A neutral Rh vacancy defect (Vac_{Rh}) in Zn4RhY in F-43m (pure-element reservoirs, 24-atom supercell) was studied in hybrid DFT (HSE06) (remark: doubtful: it includes the strain energy of another functional's geometry), where its formation energy equals 3.7 eV.
Within DFT (r2SCAN), the (101) surface of Zr4Ag in I4/mmm (9.4 Å film) (remark: doubtful: it includes the strain energy of another functional's geometry) is found to have a surface energy of 1.8 J/m².
Within HSEsol, Mo3YLiO8 in P3m1 is found to have a calculated widest gap near the Fermi level of 2.498 eV and a calculated gap between filled and empty levels of 2.498 eV.
A neutral Pb vacancy (site 2 of 2) in LiInPb2O6 in R3 (30-atom cell, from the pure elements) was studied in hybrid DFT (HSE06) (remark: doubtful: it includes the strain energy of another functional's geometry), where its formation energy equals 9.4 eV.
Ta replacing Hf (Ta_{Hf}) in tetragonal strontium hafnate (25% Ta substitution) was studied in hybrid DFT (HSE06) (remark: doubtful: the cells may be in different spin or electronic states, so their differences needn't come from the stated change), where its calculated widest gap near the Fermi level equals 4.823 eV. As measured, undoped SrHfO3 (cubic perovskite, Pm-3m) has a band gap of 6.1 eV.
Within hybrid DFT (HSE06), Sn replacing Si (Sn_{Si}) in Pd4Si in Fdd2 (1 in every 6 substituted) (remark: doubtful: the cell isn't fully relaxed) is found to have a density of states within about 0.4 eV of the Fermi level of 0.326 states/eV per atom.
Si replacing Ga (Si_{Ga}) in GaHf2C in R3m (1 in every 7 substituted) was studied in BEEF-vdW (remark: doubtful), where its substitution energy equals 0.0 eV.
indium phosphide in P63/mmc was studied in optB88-vdW, where its density of states within about 0.4 eV of the Fermi level equals 0.379 states/eV per atom.